Calculated properties

- M'-YTaO4, Ca dopant on a Ta site (Ca_{Ta}), 1-in-4 replacement: WC total magnetic moment per cell 3 Bohr magnetons, maximum spin magnetic moment on a single atom 0.660 Bohr magnetons
- La1 Se2 [P21/c], Bi dopant on a Se site (Bi_{Se}) (next to 1 Se), 1-in-16 replacement: r2SCAN meta-GGA (remark: doubtful) total magnetic moment per cell 0.110 Bohr magnetons, maximum spin magnetic moment on a single atom 0.025 Bohr magnetons
- Br7 Mn2 Rb3 [I4/mmm], neutral Mn vacancy (V_{Mn}), supercell size: 24 atoms: PBEsol+SOC (remark: not the ground state) total magnetic moment per cell 13.01 Bohr magnetons, maximum spin magnetic moment on a single atom 4.127 Bohr magnetons, maximum absolute local orbital moment 0.048 Bohr magnetons
- wurtzite-stannite MgCu2SiS4, Mn dopant on a Cu site (Mn_{Cu}), 1-in-8 replacement: DFT-LDA total magnetic moment per cell 4.071 Bohr magnetons, maximum spin magnetic moment on a single atom 3.457 Bohr magnetons
- B1 La1 Mn2 Si2 [P4/mmm], Ga dopant on a B site (Ga_{B}), 1-in-4 replacement: DFT-LDA (remark: doubtful: the result may owe much to the strain of another method's geometry) total magnetic moment per cell 6.768 Bohr magnetons, maximum spin magnetic moment on a single atom 1.378 Bohr magnetons
- Al2 As7 Ga6 Sb1 [Pmm2], neutral As vacancy (V_{As}) (site 2 of 4), supercell size: 32 atoms: LAK (remark: doubtful) total magnetic moment per cell 0.986 Bohr magnetons, maximum spin magnetic moment on a single atom 0.164 Bohr magnetons
- H1 In1 K1 [R-3m], neutral K vacancy (V_{K}), supercell size: 24 atoms: r2SCAN meta-GGA (remark: doubtful: the moment doesn't fit the electron count, so bands are partly filled on this k-mesh) total magnetic moment per cell 0.556 Bohr magnetons, maximum spin magnetic moment on a single atom 0.045 Bohr magnetons
- Al2 In1 P3 [P3m1], neutral Al vacancy (V_{Al}) (site 1 of 4), supercell size: 48 atoms: r2SCAN meta-GGA (remark: doubtful: the moment doesn't fit the electron count, so bands are partly filled on this k-mesh) total magnetic moment per cell 1.667 Bohr magnetons, maximum spin magnetic moment on a single atom 0.357 Bohr magnetons
- Cl5 Fr2 Mo1 O1 [I4mm], neutral Cl interstitial (Cl_{i}), supercell size: 36 atoms: r2SCAN meta-GGA (remark: doubtful: the moment doesn't fit the electron count, so bands are partly filled on this k-mesh) total magnetic moment per cell 3.66 Bohr magnetons, maximum spin magnetic moment on a single atom 0.424 Bohr magnetons
- wurtzite GaN, Se dopant on a Ga site (Se_{Ga}), 1-in-18 replacement: DFT-LDA total magnetic moment per cell 1 Bohr magnetons, maximum spin magnetic moment on a single atom 0.457 Bohr magnetons
- Br3 Cs1 In1 [R-3], Ge dopant on an In site (Ge_{In}) (site 1 of 2), 1-in-6 replacement: DFT (PBEsol) (remark: doubtful: the moment doesn't fit the electron count, so bands are partly filled on this k-mesh) total magnetic moment per cell 0.513 Bohr magnetons, maximum spin magnetic moment on a single atom 0.053 Bohr magnetons
- CsCl-type PdIn, Ti dopant on an In site (Ti_{In}), 25% Ti-doped: DFT (PBEsol) (remark: doubtful) total magnetic moment per cell 1.06 Bohr magnetons, maximum spin magnetic moment on a single atom 0.761 Bohr magnetons
- Cs1 Fe1 Li1 S2 [Cmme], Br dopant on a S site (Br_{S}), 1-in-12 replacement: r2SCAN meta-GGA total magnetic moment per cell 23 Bohr magnetons, maximum spin magnetic moment on a single atom 3.381 Bohr magnetons
- Cd1 Hg5 S6 [P1], Ag dopant on a Cd site (Ag_{Cd}), 1-in-4 replacement: rVV10 total magnetic moment per cell 0.976 Bohr magnetons, maximum spin magnetic moment on a single atom 0.174 Bohr magnetons
- S3 Ti1 [P21/m], Rh dopant on a S site (Rh_{S}) (site 2 of 3), 1-in-24 replacement: optB88-vdW total magnetic moment per cell 1.003 Bohr magnetons, maximum spin magnetic moment on a single atom 0.542 Bohr magnetons
- rutile SnO2, Mn dopant on a Sn site (Mn_{Sn}), 1-in-8 replacement: PBEsol+U total magnetic moment per cell 3 Bohr magnetons, maximum spin magnetic moment on a single atom 3.083 Bohr magnetons
- Ti2Pd2GaBi [I-42d], neutral Ti-on-Pd antisite, 24-atom cell: r2SCAN+D3(BJ) (remark: doubtful: the moment doesn't fit the electron count, so bands are partly filled on this k-mesh) total magnetic moment per cell 4.332 Bohr magnetons, maximum spin magnetic moment on a single atom 1.235 Bohr magnetons
- Fe1 La2 Li1 O6 [R-3], Ta dopant on a La site (Ta_{La}), 1-in-8 replacement: r2SCAN meta-GGA (remark: not the ground state) total magnetic moment per cell 10 Bohr magnetons, maximum spin magnetic moment on a single atom 2.133 Bohr magnetons
- Br1 In1 O4 Sb2 [P4/mmm], neutral Br vacancy (V_{Br}), supercell size: 32 atoms: r2SCAN+rVV10 (remark: doubtful) total magnetic moment per cell 0.076 Bohr magnetons, maximum spin magnetic moment on a single atom 0.002 Bohr magnetons
- Ge1 O8 Ti1 Zr2 [P2], Bi dopant on a Ge site (Bi_{Ge}), 1-in-4 replacement: r2SCAN meta-GGA total magnetic moment per cell 1 Bohr magnetons, maximum spin magnetic moment on a single atom 0.153 Bohr magnetons
- C15 TiCo2 [Fd-3m], Sb substituting for Ti, 1 in 16: r2SCAN meta-GGA (remark: doubtful) total magnetic moment per cell 31.86 Bohr magnetons, maximum spin magnetic moment on a single atom 1.394 Bohr magnetons
- HfTi3O8 [Cm], neutral O vacancy (site 1 of 8), 36-atom cell: WC (remark: doubtful: the moment doesn't fit the electron count, so bands are partly filled on this k-mesh) total magnetic moment per cell 0.690 Bohr magnetons, maximum spin magnetic moment on a single atom 0.186 Bohr magnetons
- Cl4 O1 W1 [I4], vanadium dopant on a W site, 1-in-5 replacement: r2SCAN+rVV10 total magnetic moment per cell 1 Bohr magnetons, maximum spin magnetic moment on a single atom 0.200 Bohr magnetons
- Cd7 S5 Se2 [I-4m2], neutral Cd vacancy (V_{Cd}) (site 1 of 4), supercell size: 28 atoms: r2SCAN meta-GGA total magnetic moment per cell 1.964 Bohr magnetons, maximum spin magnetic moment on a single atom 0.330 Bohr magnetons